| Crystal | System | Theory | Remark | Result |
|---|---|---|---|---|
| an O vacancy with added S near the interface of amorphous HfO2 on amorphous In2O3 | 5.4 Å into the amorphous HfO2 from interface 1 | HSE06 | one site in one model; a nearby site is lower; a lower state of another sort isn't counted; a lower structure may be missing; the defect moves or rebonds away from this site; includes a wider rearrangement of the stack; an unsure charge correction; its depth differs with its charge; not checked against measurements | binding energy (positive if bound) relative to a free S atom (Fermi level at the VBM of amorphous In2O3) 11.89 eV; binding energy (positive if bound) relative to a free S atom (Fermi level at mid-gap of amorphous In2O3) 7.81 eV; binding energy (positive if bound) relative to a free S atom (Fermi level at the CBM of amorphous In2O3) 3.74 eV |
| DB_Si (Si2O back-bond configuration) with added S near the HfO2/Si(001) interface | depth 0.5 Å in the Si, upper (001) face against HfO2, interface 1 | HSE06 | one site in one model; the site was built around H, so may be tight; a lower structure may be missing; the passivant also bonds to other atoms; the defect moves or rebonds away from this site; not checked against measurements | binding energy (positive if bound) relative to a free S atom (charge +1 before and after) 3.94 eV; binding energy (positive if bound) relative to a free S atom (Fermi level at the VBM of Si) 3.94 eV |
| regular C-C bond plus S near the SiO2-on-4H-SiC interface, polar faces, model 4 | in the 4H-SiC, 1.1 Å away from interface 1 with SiO2, Si face (0001) | HSE06 | one site in one model; not checked against measurements | binding energy (positive if bound) relative to a free S atom (charge -1 before and after) 1.48 eV; binding energy (positive if bound) relative to a free S atom (charge -2 before and after) 1.64 eV |
| Si dangling bond (backed by three Si) with added S near the interface of SiO2 on Si0.75Ge0.25(001) strained to Si | 0.8 Å deep in Si0.75Ge0.25, measured from interface 2 | r2SCAN | one site in one model; the site was built around H, so may be tight; a lower structure may be missing; the passivant also bonds to other atoms; the defect moves or rebonds away from this site; a nearby site is lower; not checked against measurements | binding energy (positive if bound) relative to a free S atom (charge 0 before and after) 2.98 eV |